Computed values

HSEsol gives B2 Re1 Ti1 (space group Amm2, orthorhombic) (remark: without LO-TO splitting) a highest phonon wavenumber at q = 0 (without LO–TO splitting) of 708 cm-1.